First-principles data

formula	symmetry	method	largest clamped electro-optic coefficient [pm/V]	maximum ratio of clamped n³r to the dielectric constant in the field direction [pm/V]	clamped n³r along the optimal direction [pm/V]
monoclinic Nb2O2(Se2O5)(SeO3)2	No. 7	at 0 K, r2SCAN	2.32	1.43	18.9